Computed values

formula	case	theory	H–Si distance (bond to the surface, before recoil) [Å]	Bader charge on the kicked H atom before the kick [e]
HCl-modified H:Si(100)-(2×1) (3.4 added HCl/nm², originally one H per dimer atom)	recoil ejection of H from the surface, H bonded to 1 surface Si atom and 2.10 Å lower than the highest atom, initial velocity along the outward normal, 1.18 nm² supercell, T = 0 K	r2SCAN	1.49	-0.61